Computed values

Q: What does r2SCAN give for WIr4 (space group No. 166)?
A: The net moment is 0.0 μB per atom.